We ran SCAN on LiBeN in P63/mmc and found that its calculated direct gap Eg,dir is 4.493 eV.